Calculated properties

| Formula | Symmetry | Theory | Remark | Result |
|---|---|---|---|---|
| LiAg2Ge | Fm-3m, #225 | PBEsol + Boltzmann transport with electron-phonon scattering | the same calculation in r2SCAN missed its lab check | electron-phonon resistivity ρe-ph at T = 295 K 11.4 uOhm cm; electron mean free path λ at 295 K, from the ρλ product and the phonon-limited resistivity 10.2 nm |
| LiCu2Ge | Fm-3m, #225 | PBEsol + Boltzmann transport | the same calculation in r2SCAN missed its lab check | electron-phonon resistivity ρe-ph at T = 295 K 6.64 uOhm cm; electron-phonon resistivity ρe-ph at T = 373 K 8.54 uOhm cm; electron-phonon resistivity ρe-ph at T = 673 K 15.7 uOhm cm |